{"formula": "clean (110)-oriented NiAl surface", "case": "surface Al atom (bonded to 6 Ni and 4 Al, and to C of the adsorbate; 0.1 Å below the adsorbate-free surface's top heavy atom; one of 2 alike) beside intact adsorbed C2H2, coverage 1.08 per nm²", "xc": "PBEsol ΔSCF on r2SCAN+rVV10 geometries", "remark": "its lab check passed, but had no case like this; its calibration, in a metal, may not carry over", "E_B(Al 2p3/2) (E_F = 0, calibrated to one experimental line) [eV]": 72.39}
{"formula": "Al(111) (clean surface)", "case": "surface Al atom (bonded to 8 Al, and to O of the adsorbate; 0.3 Å above the adsorbate-free surface's top heavy atom) beside intact adsorbed acetylacetone (enol), coverage 0.91 per nm²", "xc": "r2SCAN ΔSCF on r2SCAN+rVV10 geometries", "remark": "its lab check passed, but had no case like this", "E_B(Al 2p3/2) (E_F = 0, calibrated to one experimental line) [eV]": 72.95, "Al 2p3/2 relative binding energy (substrate line set to zero) [eV]": 0.30, "initial-state contribution to the substrate-referenced aluminum 2p3/2 binding-energy shift [eV]": 0.15, "final-state contribution to the Al 2p3/2 core-level shift relative to the substrate peak [eV]": 0.15}